Computed values

According to DFT-PBEsol, AgKMnS2 (I-4m2, #119) (remark: not the ground state) has a ΔE_f of -0.61 eV/atom.

At the DFT-PBEsol level, O3PbZr (Amm2, #38) (+3% biaxial strain in the (001) plane, other dimensions held) shows a computed minimum direct band gap of 2.857 eV.

At the DFT-PBEsol level, Si3Ge2Sn (Imm2) (-2.4% uniaxial strain along [100], other dimensions held) shows an average nearest-neighbor distance of 2.413 Å, a minimum first-shell coordination distance d_min of Si of 2.378 Å and a maximum first-shell Si–neighbour separation r_max of 2.540 Å.

According to DFT-PBE, wurtzite SeZn (+1% biaxial strain in the (0001) plane) (remark: doubtful) has an average ε_∞ of 7.259 and a long-wavelength refractive index n_∞ averaged over polarisation directions of 2.694. Experimentally, unstrained SeZn (F-43m) has an electronic permittivity of 5.7 and a refractive index of 2.41 (infrared).